DFT (PBEsol) predicts that Ti₃Se₄ (C2/m, monoclinic) has a volume of 18.7 Å³/atom.
DFT (r2SCAN) predicts that IrPrSi (P4/nmm, tetragonal) has a volume of 20.5 Å³/atom.